DFT results

## YMgNiPd (F-43m)
DFT (r2SCAN) results
average atomic basin volume of yttrium from Bader analysis: 14.6 Å^3
average atomic basin volume of magnesium from Bader analysis: 6.3 Å^3
average atomic basin volume of nickel from Bader analysis: 22.9 Å^3
average atomic basin volume of palladium from Bader analysis: 27.8 Å^3

## Sc2Ni2Cu (Immm)
DFT (r2SCAN) results
average atomic basin volume of scandium from Bader analysis: 11.3 Å^3
average atomic basin volume of nickel from Bader analysis: 18.1 Å^3
average atomic basin volume of copper from Bader analysis: 17.2 Å^3

## MnCr2VTe6 (R3)
r²SCAN+rVV10 results
m(Mn): 3.97 μB
m(V): 2.23 μB

## AuSb3 (Cmmm)
r²SCAN+rVV10 results
plasma frequency: 8.88 eV
√⟨v_F²⟩: 12.9 ×10⁵ m/s
product of resistivity and mean free path: 8.42 ×10⁻¹⁶ Ω m²
ω_p,min: 8.17 eV
largest principal plasma frequency: 9.39 eV
resistivity–mean free path product along the best axis: 7.67 ×10⁻¹⁶ Ω m²

## C10H10Br8N2Sn (P-1)
r²SCAN + spin-orbit coupling results
r2SCAN band gap with spin-orbit coupling: 2.44 eV

## Ca3AuO (Pm-3m)
DFT (r2SCAN) results
R at λ = 450 nm: 19 %
R at λ = 550 nm: 11 %
R at λ = 633 nm: 62 %
R at λ = 650 nm: 68 %

## Co7Sn8 (P2/m)
DFT (r2SCAN) results
resistivity × MFP, worst axis: 57.7 ×10⁻¹⁶ Ω m²
degree of spin polarization of the current: 46 %

## SrMg5Ge3 (Cmcm)
DFT (r2SCAN) results
per-atom electron population of the occupied Ge(4s) states: 1.7
germanium 4s band centre (filled states only, Fermi level at zero): -8.47 eV
per-atom electron population of the occupied Ge(4p) states: 4.5
germanium 4p band centre (filled states only, Fermi level at zero): -2.27 eV

## EuMnRhGe2 (I-4m2)
DFT (r2SCAN) results
E_f: -0.7 eV per atom

## CaMg2Sn2 (P4/nmm)
DFT (r2SCAN) results
density of states at the Fermi level: 0.13 per eV per atom

## HfTiCSb (P-6m2)
DFT (r2SCAN) results
DOS at the Fermi level (SOC included): 0.55 per eV per atom

## C15H9Br3N2O4S (P-1)
r²SCAN+rVV10 results
average volume per atom: 12 A^3/atom